Q: What does r2SCAN give for Fe7Pt in Im-3m (on the lattice of Fe7Ni)?
A: The N(E) within ~0.2 eV of EF is 0.315 states/eV per atom, the spin polarisation in the vicinity of the Fermi level is -23.47 % and the largest local spin magnetic moment μ_spin is 2.872 μ_B.